Computed values

GGA-PBEsol predicts that a neutral V_Ge center in Sc4GeS2 in P21/m, #11 (28-site supercell) has a density of states N(E) averaged over approximately E_F ± 0.4 eV of 0.682 states/eV per atom. TM gives a neutral V_Fe center (site 4 of 4) in Fe15Si in Pm-3m, #221 (32-site supercell) a density of states N(E) averaged over approximately E_F ± 0.4 eV of 0.878 states/eV per atom, a spin polarisation near the Fermi level of -10.65 %, a cell spin magnetic moment of 69.04 Bohr magnetons and a largest on-site spin moment of 2.673 Bohr magnetons. r²SCAN gives a Pb_Y center in yttrium hexaboride (YB6) in Pm-3m, #221 (substituted fraction x = 1/8) a density of states N(E) averaged over approximately E_F ± 0.4 eV of 0.120 states/eV per atom. GGA-PBEsol predicts that a Cd_Ga center (8-fold site) in SrLaGa2 in P-1, #2 (substituted fraction x = 1/16) has a density of states N(E) averaged over approximately E_F ± 0.4 eV of 0.834 states/eV per atom. HSE gives a Hg_Al center (4-fold site) in La2ScPt4Al3 in C222, #21 (substituted fraction x = 1/9) a density of states N(E) averaged over approximately E_F ± 0.4 eV of 0.569 states/eV per atom. MS-PBEl gives Ba4Pd8As4BiSb3 in Amm2, #38 a density of states N(E) averaged over approximately E_F ± 0.4 eV of 0.414 states/eV per atom. HSEsol predicts that Ti5Mo3C2N2 in C2, #5 has a density of states N(E) averaged over approximately E_F ± 0.4 eV of 0.439 states/eV per atom. PBEsol+SOC predicts that Zn substituting for Fe in Mg2Fe3P in R-3m (1 in 12) (remark: not the ground state) has a density of states N(E) averaged over approximately E_F ± 0.4 eV of 0.768 states/eV per atom, a cell spin magnetic moment of 18.36 Bohr magnetons, a largest on-site spin moment of 1.872 Bohr magnetons and a maximum magnitude of the site-projected orbital moment of 0.054 Bohr magnetons. OFR2 gives a Cd_Mg center in MgPt3 in Cmmm, #65 (substituted fraction x = 1/8) a density of states N(E) averaged over approximately E_F ± 0.4 eV of 0.672 states/eV per atom. AM05 gives a neutral V_Pd center (6-fold site) in Ca2Pd3Sb2 in C2/m, #12 (28-site supercell) a density of states N(E) averaged over approximately E_F ± 0.4 eV of 0.432 states/eV per atom. vdW-DF2 predicts that Y2ScZn in P4mm, #99 has a density of states N(E) averaged over approximately E_F ± 0.4 eV of 1.338 states/eV per atom. r²SCAN predicts that ScV2B6 in P6/mmm, #191 has a density of states N(E) averaged over approximately E_F ± 0.4 eV of 0.308 states/eV per atom. GGA-PBEsol gives Au8Ag2InSn in C2/m, #12 a density of states N(E) averaged over approximately E_F ± 0.4 eV of 0.281 states/eV per atom and an Au4AgIn–Au4AgSn mixing energy (C2/m endmembers as reference) of 1.016 meV/atom. LDA predicts that a N_C center in Ta3ZnC2 in P63/mmc, #194 (substituted fraction x = 1/16) has a density of states N(E) averaged over approximately E_F ± 0.4 eV of 0.421 states/eV per atom. r²SCAN gives an I_Se center (next to 3 Cr and 1 Ni) in InCr4NiSe8 in I-4m2, #119 (substituted fraction x = 1/16) (remark: doubtful) a density of states N(E) averaged over approximately E_F ± 0.4 eV of 0.280 states/eV per atom, a spin polarisation near the Fermi level of 91.42 %, a cell spin magnetic moment of 22.96 Bohr magnetons and a largest on-site spin moment of 3.206 Bohr magnetons. r2SCAN+D3(BJ) gives TaRu3B in Pm-3m, #221 a density of states N(E) averaged over approximately E_F ± 0.4 eV of 0.277 states/eV per atom. LDA gives a neutral V_In center in La7In in Fm-3m, #225 (32-site supercell) a density of states N(E) averaged over approximately E_F ± 0.4 eV of 1.270 states/eV per atom. WC predicts that W in Pm-3n has a density of states N(E) averaged over approximately E_F ± 0.4 eV of 0.411 states/eV per atom. LDA gives a Zr_Nb center in Hf2NbC3 in P-3m1, #164 (substituted fraction x = 1/4) a density of states N(E) averaged over approximately E_F ± 0.4 eV of 0.237 states/eV per atom. r2SCAN-L gives an O_C center in Zr3AlC2 MAX phase (6.25% O doping) a density of states N(E) averaged over approximately E_F ± 0.4 eV of 0.294 states/eV per atom. MS-PBEl predicts that Nb substituting for Zr (8-fold site) in Zr5Pt3 in P63/mcm (1 in 20) has a density of states N(E) averaged over approximately E_F ± 0.4 eV of 0.963 states/eV per atom. r²SCAN predicts that a neutral V_Ag center (site 1 of 2) in Ag3SiTe4 in Pmn21, #31 (32-site supercell) has a density of states N(E) averaged over approximately E_F ± 0.4 eV of 0.562 states/eV per atom. GGA-PBEsol predicts that Ti substituting for Sc (11-fold site) in Sc4Pt2Zn in R-3m (1 in 16) has a density of states N(E) averaged over approximately E_F ± 0.4 eV of 0.799 states/eV per atom. GGA-PBEsol gives a neutral Mn-on-S antisite in Zr6MnS2 in P31m (27-atom cell) a density of states N(E) averaged over approximately E_F ± 0.4 eV of 0.945 states/eV per atom, a spin polarisation near the Fermi level of -1.92 % and a largest on-site spin moment of 2.611 Bohr magnetons. r²SCAN predicts that a Fe_Co center in Nb2Cr3Co in R-3m, #166 (substituted fraction x = 1/4) (remark: doubtful: the cells may be in different spin or electronic states, so their differences needn't come from the stated change) has a density of states N(E) averaged over approximately E_F ± 0.4 eV of 0.835 states/eV per atom and a cell spin magnetic moment of 13.66 Bohr magnetons. HSE predicts that a Ta_Al center in D0c Pt3Al (substituted fraction x = 1/8) has a density of states N(E) averaged over approximately E_F ± 0.4 eV of 0.406 states/eV per atom. HSE gives a Cd_Pd center (site 2 of 5) in MnPd14Ga in P4/mmm, #123 (substituted fraction x = 1/28) a density of states N(E) averaged over approximately E_F ± 0.4 eV of 0.489 states/eV per atom, a spin polarisation near the Fermi level of -36.54 % and a largest on-site spin moment of 4.423 Bohr magnetons. r2SCAN+SOC predicts that a neutral B vacancy in SrIr2B2 in Fddd (30-atom cell) has a density of states N(E) averaged over approximately E_F ± 0.4 eV of 0.240 states/eV per atom. HSE gives a neutral O_i center in Ti6IrGe2 in P-62m, #189 (27-site supercell) a density of states N(E) averaged over approximately E_F ± 0.4 eV of 0.620 states/eV per atom. HSE gives a Cd_Ca center in CaScNi2Al4 in Amm2, #38 (substituted fraction x = 1/4) a density of states N(E) averaged over approximately E_F ± 0.4 eV of 0.363 states/eV per atom. HISS predicts that MnFe8Co3Ni4 in P4mm, #99 has a density of states N(E) averaged over approximately E_F ± 0.4 eV of 0.413 states/eV per atom, a spin polarisation near the Fermi level of -50.34 % and a largest on-site spin moment of 3.174 Bohr magnetons. AM05 predicts that Cd substituting for Zn (site 1 of 2) in Zn in R-3m (16.7% Cd) has a density of states N(E) averaged over approximately E_F ± 0.4 eV of 0.270 states/eV per atom.